{"compound": "NiGe", "system": "(001) film, about 9 Å thick, with Al for the outermost Ge", "method": "DFT-PBEsol", "average nearest-neighbor distance [Å]": 2.319, "distance between the outermost atomic planes [Å]": 7.053, "substituent–host nearest-neighbor distance in the film [Å]": 2.313}
{"compound": "NbW2Mo2", "space_group": "No. 42", "system": "(010) slab, 9.0 Å thick", "method": "DFT-PBEsol", "average nearest-neighbor distance [Å]": 2.680, "separation of the film's two opposite outermost atomic planes [Å]": 6.812, "shortest interatomic distance [Å]": 2.648}